Simulation summary

r2SCAN+rVV10 run on NiAl(110) surface carrying 1.1 F atoms per nm² on its terrace, etch step *NiF + *F → NiF2(g) (the Ni is an adatom, and takes F from the terrace), 0.92 nm² cell (remark: the saddle may be that of another motion) finished: nickel-fluorine distance in the transition-state geometry, for the bond that forms = 2.84 angstrom, Al-F separation at the saddle point (bond broken in the reaction) = 1.70 angstrom, lower bound for the TS imaginary mode (magnitude) = 56 cm^-1